Crystal & System & Method & Remark & O 1s BE shift (initial state only) vs. mean O BE of the defect-free film [eV] & Initial-state O 1s core-level binding energy shift relative to the same atom in the defect-free structure [eV] \\
\hline
amorphous In-Ga-Zn oxide (In:Ga:Zn = 1:1:4) & O atom (bonded to 2 In and 1 Ga; 3.30 Å from the defect) at an O vacancy (charge 0; the missing O was bonded to 1 In, 1 Ga and 1 Zn; nearest metals In at 1.9 Å, Zn at 2.0 Å, Ga at 2.0 Å, Zn at 3.2 Å and Zn at 3.3 Å) & r2SCAN & not checked against measurements; a learned potential made the glass; it may ionize in a larger cell; with the core hole its sign may differ & -0.02 & -0.02 \\